Crystal & Case & Method & Remark & Result \\
\hline
gaseous TaCl4(OtBu) & - & PBE0-D3(BJ) & - & molecular dipole moment 4.89 D; HOMO energy level -8.38 eV; calculated frontier orbital energy gap 5.32 eV; zero-point vibrational energy 344.1 kJ/mol; standard entropy S° at 298 K 521 J/(mol K); wavenumber of the strongest IR-active mode in the harmonic approximation 1068 cm-1 \\
two-atom system of uncharged Na and K in free space & lowest electronic state found, positive if the K end is positive & scalar-relativistic r2SCAN & - & μ(R = 0.9 Å) 2.79 D; μ(R = 1 Å) 2.53 D; μ(R = 1.1 Å) 2.49 D; μ(R = 1.2 Å) 2.52 D; μ(R = 1.3 Å) 2.55 D; μ(R = 1.4 Å) 2.54 D \\
two-atom system of uncharged Kr and Hg in free space & lowest electronic state found, positive if the Hg end is positive & scalar-relativistic r2SCAN & - & μ(R = 0.35 Å) -2.82 D; μ(R = 0.4 Å) -2.56 D; μ(R = 0.45 Å) 0.18 D; μ(R = 0.5 Å) 1.43 D; μ(R = 0.6 Å) -1.23 D; μ(R = 0.7 Å) -3.40 D \\
gaseous triplet CuHClI & - & ωB97X-D3(BJ) & a species has a lower, rearranged form; a species is a high-lying triplet, not what would really form & electric dipole moment 1.61 D \\